AlB₂N₃ (Cmc2₁, #36) / optB88-vdW / average electron effective mass: 0.91 m₀
tetragonal BiLaOS₂ / r²SCAN+rVV10 / average electron effective mass: 0.24 m₀
indium orthophosphate (P3₁21, #152) / r²SCAN / average electron effective mass: 0.49 m₀
CdGeMgO₆Sn (R3, #146), uniaxial strain ε = -1% along [11̄00] / GGA-PBEsol / average electron effective mass: 0.23 m₀
BeHgS₂ (R3m, #160) / r²SCAN / average electron effective mass: 0.17 m₀
Ga₂InO₆Sc (R3, #146) / GGA-PBE / average electron effective mass: 0.29 m₀
MgO₄Sn₂Zn (P4mm, #99), fixed CdSn₂ZnO₄ cell / PBE+D3(BJ) (remark: doubtful) / average electron effective mass: 0.56 m₀
Pb2ZrTiO6 (P4/mmm), at 7.5 GPa / r²SCAN+rVV10 / average electron effective mass: 0.77 m₀
AgGaS₄Zn₂ (Pmn2₁, #31), fixed AgCd₂GaS₄ cell / r²SCAN / average electron effective mass: 0.17 m₀
monoclinic zirconium(IV) oxide, -0.8% (100) biaxial strain / GGA-PBE / average electron effective mass: 2.09 m₀
Ga₃InSSe₃ (P3m1, #156), at 2 GPa / LDA+SOC / average electron effective mass: 0.09 m₀
HfSiC2 (P3m1) / DFT-LDA / average electron effective mass: 0.56 m₀
La₂NbO₈Ta (P2, #3), fixed Lu₂TaNbO₈ cell / vdW-DF2 / average electron effective mass: 2.04 m₀
ScGa2AlO6 (Cm), at 2.5 GPa / GGA-PBE / average electron effective mass: 0.34 m₀
SiC (P-6m2), +3.6% biaxial strain in the (0001) plane, other dimensions held / DFT-LDA / average electron effective mass: 0.32 m₀; vs experimental value: unstrained SiC (phase not stated): electron mass = 0.6 m_e
β-stannous selenide, biaxially strained by +1.5% in the (010) plane, cell otherwise fixed / rev-vdW-DF2 / average electron effective mass: 0.09 m₀